{"compound": "an O vacancy near the interface of orthorhombic Hf0.5Zr0.5O2(100) on amorphous SiO2", "system": "0.7 Å into the orthorhombic Hf0.5Zr0.5O2 from interface 1", "method": "HSE06", "remark": "one site in one model; a metastable level; the defect moves or rebonds away from this site; this method missed its lab check", "position of the +2/+1 level above the valence-band top of orthorhombic Hf0.5Zr0.5O2 [eV]": 4.93}
{"compound": "missing oxygen atom near the interface of o-Hf0.5Zr0.5O2(100) on a-Al2O3", "system": "5.1 Å from interface 1 in a-Al2O3, coordinated by 3 Al", "method": "TASK", "remark": "one site in one model; a nearby site is lower; a lower state of another sort isn't counted; a lower structure may be missing; the same calculation in HSE06 missed its lab check", "position of the +2/0 level above the valence-band top of orthorhombic Hf0.5Zr0.5O2 [eV]": 4.12}